- interstitial H near the interface of amorphous HfO2 on monolayer MoS2, 0.3 Å into the monolayer MoS2 from interface 1, bonded to 1 O at charge +1, bonded to 1 Hf at charge -1: r²SCAN+rVV10 (remark: one site in one model; shallow levels aren't counted) stable charge across the gap of monolayer MoS2 1 e